Computed values

Crystal; Symmetry; System; Functional; Remark; Result
VZnLa2O6; R-3; Cu replacing Zn (Cu_Zn), 1-in-4 replacement; PBEsol; -; "density of states within about 0.4 eV of the Fermi level 0.368 states/eV per atom; spin polarisation near the Fermi level 85.76 %; net spin moment of the cell 3 μB; largest spin moment on one atom 0.697 μB"
Ga2Cu3Pd4; P-3m1; (10-10) slab, 14.5 Å slab; r2SCAN; -; surface energy 1.6 J/m2
Sn2NiAuPd; P3m1; (11-20) slab, 6.6 Å slab; PBEsol; -; work function 4.5 eV
Pt4Cu5; I4/mmm; (001) surface, 7.6 Å film; GAM; -; work function 5.0 eV
Ga8Te3Se5; P3m1; -; MACE-MPA-0+D3(BJ) (machine-learned potential); -; "shear modulus (Hill average) 18.91 GPa; Young's modulus (Hill average) 47.76 GPa; elastic constant C11 75.83 GPa; elastic constant C12 23.14 GPa; elastic constant C13 15.69 GPa; elastic constant C33 49.77 GPa"
BiScSr2O6; P21/c; (010) slab, 8.7 Å slab; SevenNet-0 (machine-learned potential); -; surface energy 0.9 J/m2
InScLa2O6; P21/c; (010) slab, 5.7 Å slab; LDA; -; electron affinity 2.4 eV
neptunium(III) chloride; P63/m; (0001) slab, 4.2 Å slab; PBEsol; -; "mean distance to the nearest neighbour 2.704 Å; distance between the film's outermost nuclei 2.975 Å; shortest distance between two atoms 2.704 Å"
Ca2SrBaSb2O; I4mm; (100) slab, 12.0 Å slab; r2SCAN; -; "mean distance to the nearest neighbour 2.768 Å; distance between the film's outermost nuclei 9.861 Å; shortest distance between two atoms 2.326 Å"
Al4GaY5; P4/mmm; (110) slab, 10.1 Å slab; r2SCAN; -; calculated band gap 0.0 eV
Ni6Au2Sn9Pb3; Pm; -; r2SCAN; -; "mean distance from Sn to its 4 nearest neighbours 2.706 Å; mean distance from Pb to its 4 nearest neighbours 2.768 Å"
Zn3Zr2Hf; P4/mmm; (101) slab, 12.4 Å slab; vdW-DF-C09; doubtful: it includes the strain energy of another functional's geometry; surface energy 2.4 J/m2
Ag2Pt7; P-31m; (0001) slab, 13.8 Å slab; r2SCAN; -; work function 5.8 eV
dilithium peroxide; C2/m; Mg replacing Li (MgLi), x_Mg = 4.17%; mTASK; -; "net spin moment of the cell 1 μB; largest spin moment on one atom 0.480 μB"
GaLiSi2O6 clinopyroxene; C2/c; Bi replacing Si (BiSi), 1-in-8 replacement; PBEsol; -; substitution energy 7.5 eV
Ti2Zr3S10; C2/m; nanosheet, number of layers: 2; rVV10; -; "mean distance to the nearest neighbour 2.500 Å; height between the outermost atoms 8.838 Å; mean spacing of the layers 5.806 Å"
Ca2CdAsBi; Cmc21; (100) slab, 4.5 Å slab; HSE06; -; surface energy 0.6 J/m2
Ni4MnGe; C2/m; (100) slab, 11.2 Å slab; r2SCAN; -; "density of states within about 0.2 eV of the Fermi level 0.694 states/eV per atom; spin polarisation near the Fermi level -35.96 %; largest spin moment on one atom 3.593 μB"
SnIn; Pmmn; (001) slab, 20.1 Å slab; HISS; doubtful: it includes the strain energy of another functional's geometry; surface energy 0.3 J/m2
TaWS2Se2; Cm; -; rVV10; -; volume 21 Å³/atom
PtPdSb2; P-3m1; (10-10) slab, 7.1 Å slab; HSE06; doubtful: it includes the strain energy of another functional's geometry; surface energy 0.8 J/m2
GaNi4Ta; C2/m; (100) slab, 8.5 Å slab; PBEsol; -; surface energy 2.1 J/m2
MnFe3Co; Imm2; -; HSE06; -; "density of states within about 0.2 eV of the Fermi level 0.348 states/eV per atom; spin polarisation near the Fermi level -44.25 %; largest spin moment on one atom 3.522 μB"
IrNb; Pmma; -; rev-vdW-DF2; doubtful: it includes the strain energy of another functional's geometry; formation energy -0.5 eV/atom